First-principles data

| Crystal | System | Functional | Distance from the Sc atom to its nearest neighbour, Se (charge +2) [Å] | Displacement of the Sc atom from the lattice site (charge +2) [Å] | Distance from the Sc atom to its nearest neighbour, Se (charge 0) [Å] | Displacement of the Sc atom from the lattice site (charge 0) [Å] | Distance from the Sc atom to its nearest neighbour, Se (charge -1) [Å] | Displacement of the Sc atom from the lattice site (charge -1) [Å] |
|---|---|---|---|---|---|---|---|---|
| alpha-arsenic triselenide | substitutional Sc impurity at the As site, Wyckoff position 4e, coordinated by 3 Se at 2.42 Å on average | r2SCAN+rVV10 | 2.64 | 1.18 | 2.61 | 0.55 | 2.66 | 0.65 |